Calculated properties

Calculations on the band of the in-plane vibration of H bonded to three Co (mixed with the up-and-down vibration of H bonded to three Co; the highest in wavenumber of 4 such; 6 modes per cell) on Co(0001), with a full layer of H in fcc hollows (0.8 nm² cell) with r2SCAN+rVV10 (remark: such values missed their lab check in r2SCAN+rVV10) yield an intensity-weighted band center in the harmonic approximation of 1175 cm-1 and a harmonic frequency of the deuterated isotopologue (D replacing H) of 831 cm-1.

With GGA-PBEsol, we obtain for the band of the bend of SiH bonded to three Si (4 modes per cell) at the reacting site before the step SiH3Cl(g) → SiH3* + Cl* (at two bonded surface atoms (bare Si and bare Si)) on otherwise hydrogen-covered silicon (110) face (lateral cell size 1.3 nm²) an intensity-weighted band center in the harmonic approximation of 592 cm-1.